Simulation summary

Within r2SCAN+SOC, a neutral missing Hf atom (site 1 of 2) in Hf4NbC5 in C2/m (30-atom supercell, elemental reference states) (remark: doubtful: it includes the strain energy of another functional's geometry) is found to have a defect formation energy of 9.52 eV.